With TPSS, we obtain for Al3AsSb2 (P3m1, no. 156) an effective mass of electrons of 0.11 m_0.

Calculations on AgAlTe2 (R-3m) with r2SCAN yield an effective mass of electrons of 0.31 m_0.

Calculations on Cs4NaLi3Se4 (I-42m, no. 121) with LDA yield an effective mass of electrons of 0.35 m_0.

Calculations on Rb3TaTeSePo2 (Cm, no. 8) with PBEsol yield an effective mass of electrons of 0.91 m_0.

With rVV10, we obtain for Ag2Au2TeSe (Cmm2, no. 35) (remark: doubtful: the gap is so narrow that the bands may be inverted) an effective mass of electrons of 0.16 m_0.

With mBEEF, we obtain for Cu2AlInW4O16 (C2) an effective mass of electrons of 1.81 m_0.

With rev-vdW-DF2, we obtain for Pb8S3SeTe4 (R-3m, no. 166) an effective mass of electrons of 0.13 m_0.

With MGGAC, we obtain for InAl3AsSb3 (Amm2, no. 38) an effective mass of electrons of 0.16 m_0.

Calculations on K2Rb2SeTe (R3m, no. 160) with AM05 yield an effective mass of electrons of 0.32 m_0.

With MGGAC, we obtain for TlAlPAs (P-4m2, no. 115) (remark: doubtful) an effective mass of electrons of 0.12 m_0.

With vdW-DF-cx, we obtain for Ba2CuO2F (R-3m, no. 166) an effective mass of electrons of 0.90 m_0.

With PBEsol, we obtain for Li2Ba2ZrSeS4 (C2/m) an effective mass of electrons of 0.48 m_0.